When VAlO3 in R-3 is calculated with MS-B86bl (remark: doubtful: it includes the strain energy of another functional's geometry), the energy of formation is -2.6 eV/atom.